HSE03 gives a neutral copper-on-aluminum antisite defect in Cu-Ga-Al compound CuGaAl (#129) (24-atom cell) a D(E) averaged from about 0.4 eV below to about 0.4 eV above EF of 0.268 states/eV per atom.